Calculated properties

SiS₂ (P2₁/c); r2SCAN+rVV10; average QTAIM atomic volume of Si 5.8 Å3; average QTAIM atomic volume of S 31.4 Å3
FeY (Cmcm); r2SCAN; Drude plasma energy ħΩ_p 2.33 eV; √⟨v_F²⟩ 2.46 ×10⁵ m/s; resistivity–mean free path product (ρλ) 23.7 ×10⁻¹⁶ Ω m²; lowest free-carrier plasma energy 1.96 eV; maximum Drude plasma frequency 2.87 eV; electrical resistivity times electron mean free path (ρ·λ) for transport along the best axis 15.5 ×10⁻¹⁶ Ω m²
Sn₂AgBa₂ (C2/m); r2SCAN; modulus of rigidity (G) 16.8 GPa; elastic modulus 42.6 GPa; negative ratio of transverse to axial strain 0.27; theoretical density 5.84 g cm⁻³; modulus of hydrostatic compression 28.5 GPa; elastic anisotropy (universal index) 0.93
C₁₉H₁₃ClN₂ (P1̄); r2SCAN+rVV10; average electron effective mass 3.20 m₀